Calculated properties

r2SCAN+rVV10 run on antiperovskite Li3SeF finished: net moment = 0.0 μB per atom
GGA-PBE run on B2 YZn in Pm-3m finished: net moment = 0.0 μB per atom
r2SCAN+rVV10 run on cubic Hg2NI in Fd-3m finished: net moment = 0.0 μB per atom
r2SCAN+rVV10 run on trigonal Tl2CdSe2 in P-3m1 finished: net moment = 0.0 μB per atom
r2SCAN+rVV10 run on rhombohedral ordered Hf0.75Zr2.25O in R32 finished: net moment = 0.0 μB per atom
r²SCAN run on tetragonal Mo2Al in I4/mmm finished: net moment = 0.0 μB per atom
r2SCAN+rVV10 run on trigonal CoGaCrS4 in P3m1 finished: net moment = 0.0 μB per atom
r²SCAN run on rhombohedral LiAgNb2O6 in R3 finished: net moment = 0.0 μB per atom
r2SCAN+rVV10 run on KLaTe2 in R-3m finished: net moment = 0.0 μB per atom
r2SCAN+rVV10 run on LuInSe2 in R-3m finished: net moment = 0.0 μB per atom
r²SCAN run on cubic Re3Tc in Pm-3m finished: net moment = 0.0 μB per atom
HSE run on cubic HgAl2O4 in Fd-3m finished: net moment = 0.0 μB per atom
r2SCAN+U run on delafossite AgCoO2 in R-3m finished: net moment = 0.0 μB per atom
r2SCAN+rVV10 run on monoclinic LaThN2Br in C2/m finished: net moment = 0.0 μB per atom
r²SCAN run on CsBrCl4 in P63/mmc finished: net moment = 0.0 μB per atom
r²SCAN run on Ca3TlO in Pm-3m finished: net moment = 0.1 μB per atom